Ga2MoO6 [P42/mnm], Si substituting for Ga, 1 in 8 by PBEsol0 → calculated energy gap between occupied and unoccupied states 1.299 eV, highest spin magnetic moment among all atomic sites 0.515 Bohr magnetons
LiRhB2 [P-6m2, hexagonal], C dopant on a B site (C(B)), sublattice concentration 1/12 by rSCAN (remark: doubtful: it includes the strain energy of another functional's geometry) → substitutional energy 0.77 eV
silver indium tungsten oxide [P2/c, monoclinic] by DFT-PBEsol → heat of formation -1.84 eV atom⁻¹
α-potassium tetrahydridoborate(110) [F-43m, cubic], t_film = 9.4 Å by DFT-r2SCAN → electron affinity χ 0.74 eV
Ti2NbN3 [P-3m1], C substituting for N (next to 6 Ti), 1 in 12 by MACE-MPA-0 (machine-learned potential) → substitutional energy 1.48 eV
HfZr5Au2Ag [Fmm2], (100) surface, 4.6 Å film by DFT-PBEsol → work function Φ 3.88 eV
C [R-3m], N substituting for C (site 2 of 2), 1 in 64 by DFT (LDA) (remark: doubtful: it includes the strain energy of another functional's geometry) → substitutional energy 0.15 eV
InGaPAs [P3m1, trigonal] by DFT-PBE (remark: doubtful) → elastic stiffness c44 27.42 GPa, VRH Poisson's ratio 0.282, polycrystalline longitudinal sound velocity 4.492 km s⁻¹, polycrystalline transverse sound velocity 2.475 km s⁻¹, Debye temperature ΘD from the average sound velocity 280.5 K